Simulation summary

3C-silicon carbide, Be at the Si position
functional: r2SCAN with HSE06 band edges
remark: a further charge may be stable
highest stable charge: 0.00 e
lowest stable charge: -2 e

zincblende GeSi, Sb at the Ge position
functional: DD-RSH-CAM
remark: a further charge may be stable; this method missed its lab check
highest stable charge: 1 e
lowest stable charge: 0.00 e